Simulation summary

Crystal; Space group; System; Functional; Remark; Result
hydroxylated α-Al2O3(0001), with 15.3 bridging OH per nm²; -; "surface O atom (bonded to 2 Al, and to V of the adsorbate; accepting an H bond from O; 0.1 Å above the adsorbate-free surface's top heavy atom) beside the adsorbed product of the step O-H* + VO(OiPr)3 → O-VO(OiPr)2* + iPrOH, coverage 0.73 per nm²"; PBEsol ΔSCF on r²SCAN+rVV10 geometries; "its lab check passed, but had no case like this; the product may have lower forms"; "O 1s BE (vs. E_vac of the adsorbate-free surface, one-point calibration to experiment) 534.91 eV; oxygen 1s core-electron binding energy shift (ΔCEBE) from the same level in the substrate 0.57 eV"
a shorted capacitor of polar (Pca21) Hf0.5Zr0.5O2 (001) between O-ended RuO2(100) electrodes; -; 8 cation planes thick, ordered alloy, rutile RuO2 strained to fit the film, abrupt single-domain model, polarization counted from cubic fluorite, with 1/2 N added for each outermost cation at its top interface, polarized away from the top interface, planes counted from the interface that the polarization points away from; r²SCAN+rVV10; not checked against measurements; "g(EF) for cation layer 1 0.035 per eV per cation; g(EF) for cation layer 2 0.0027 per eV per cation; g(EF) for cation layer 3 0.00025 per eV per cation; g(EF) for cation layer 4 1.9e-05 per eV per cation; g(EF) for cation layer 5 1.5e-05 per eV per cation; g(EF) for cation layer 6 0.00016 per eV per cation"
Ga2O3 in the amorphous phase; -; "O atom (bonded to 3 Ga; 3.16 Å from the defect) at an O vacancy (charge +2; the missing O was bonded to 2 Ga; nearest metals Ga at 2.5 Å, Ga at 2.9 Å, Ga at 3.2 Å, Ga at 3.4 Å and Ga at 3.6 Å)"; r2SCAN; "not checked against measurements; a learned potential made the glass; includes a lasting rearrangement of the glass; without the cell's charged background, about 0.2 eV higher per unit of positive charge; with the core hole its sign may differ"; "initial-state oxygen 1s core-electron binding energy minus its mean value in the film without defects 0.66 eV; initial-state oxygen 1s core-electron binding energy minus that of the same atom without the defect 0.26 eV"
one Co adatom on 0.25 ML O/Ru(0001); -; -; PBEsol; "the same calculation in r2SCAN+rVV10 missed its lab check on metal adatoms; functionals disagree on its spin; the added element's arrangement is assumed"; adatom binding energy relative to the free atom (negative = bound) -4.196 eV
W(NtBu)2(NMe2)2 adsorbed on Si0.5Ge0.5(100), with OH on each dimer's Si and H on its Ge, on alternate sides of the row; -; coverage 0.41 per nm², intact; rev-vdW-DF2//r²SCAN+rVV10; "not checked against measurements; one random arrangement of the alloy"; ΔE_ads (negative means binding) -0.85 eV
O_i point defect near the interface of a-Al2O3 on a-SiO2; -; 2.0 Å into the amorphous Al2O3 from interface 1, bonded to 1 Al + 1 O at charge +1, bonded to 3 Al at charge -2; r2SCAN; "one site in one model; shallow levels aren't counted; includes a wider rearrangement of the stack; its depth differs with its charge"; "stable charge state at the a-Al2O3 VBM 0.00 e; stable charge state with the Fermi level at the conduction band minimum of a-Al2O3 -2 e"
SiO2 on the polar faces of Al0.25Ga0.75N; -; "N dangling bond (backed by two Al and one Ga) (charge -1; 1.1 Å into the Al0.25Ga0.75N from the interface at the N face (000-1) of Al0.25Ga0.75N; nearest its centre are N at 0.0 Å, Al at 1.8 Å and Al at 1.8 Å) in a stack"; PBEsol on HSE06 geometries; "atoms' shifts narrowly missed their lab check; one small model of the interface"; "N 1s ΔBE due to the defect (initial state, single atom, r = 3.1 Å from the defect centre) -0.48 eV; O 1s ΔBE due to the defect (initial state, single atom, r = 3.1 Å from the defect centre) -0.77 eV; defect-induced initial-state N 1s binding-energy shift averaged over 3 atoms 3.2 Å from the defect center -0.46 eV; O 1s ΔBE due to the defect (initial state, single atom, r = 3.2 Å from the defect centre) -0.62 eV; defect-induced initial-state N 1s binding-energy shift averaged over 2 atoms 3.3 Å from the defect center -0.48 eV; Si 2p ΔBE due to the defect (initial state, single atom, r = 3.5 Å from the defect centre) -0.55 eV"
Si-I; -; Se_Si-Cl_i associate, net spin 0 μB at charge +1 and 1 μB at charge 0; r²SCAN + one-dimensional multiphonon theory with HSE06 coupling; "it has rearranged away from the named sites; depends on the cell's size; other routes probably dominate; near or past the s-wave limit, so it only shows fast capture; such values missed their lab check badly, and real capture can be far faster"; direct multiphonon electron capture cross-section at 300 K, charge state +1 1.5e-13 cm²
hexagonal La2O3; P-3m1; Al_La-Ge_La associate, charge 0, spin 1/2, about C1 symmetry, nucleus: Ge with 3 O at 1.80 to 1.83 Å, part of the defect and with the most spin; HSE06; this charge is never the stable one; "e²qQ/h of ⁷³Ge -14.6 MHz; EFG asymmetry (Vxx − Vyy)/Vzz 0.89; spin-up minus spin-down electron count in the atom's Voronoi cell 0.508 electrons; integrated s spin density inside the atomic PAW sphere 0.159 electrons; p-orbital spin population in the atom's PAW sphere 0.161 electrons; d-orbital spin population in the atom's PAW sphere 0.011 electrons"
HfO2; Pca21; N_O center, on the O site with 3 Hf neighbours at a mean 2.10 Å, net spin 1 μB at charge +2 and 0 μB at charge +1, in a metastable form at charge +2; HISS; such barriers missed their lab check, and real ones can be far lower; "classical e⁻ capture barrier (CCD curve crossing, q_initial = +2) 2.35 eV; Marcus electron-capture barrier, q = +2 1.86 eV; classical hole capture barrier at charge +1 from the configuration coordinate diagram 0.08 eV; non-radiative hole-capture barrier by Marcus theory, starting from charge state +1 0.06 eV"
gas-phase loss of neutral oxolane from WCl5(thf) on electron-impact ionization, giving WCl5⁺ and 2 outgoing electrons; -; thf: tetrahydrofuran; r²SCAN-D4//ωB97X-D3(BJ); not checked against measurements; thermochemical threshold at 0 K 9.38 eV
the reaction Rh(C2H4)2(acac)* → Rh(C2H4)(acac)* + C2H4* on Rh(211) precovered with 11.2 B per nm²; -; 1.78 nm² cell, acac: acetylacetonate; RPBE//rev-vdW-DF2; "DFT didn't follow the whole path; the top lies below the separated reactants or products"; "activation energy (Ea) relative to the adsorbed reactant state -0.36 eV; ETS − E(gas-phase reactant) -0.26 eV"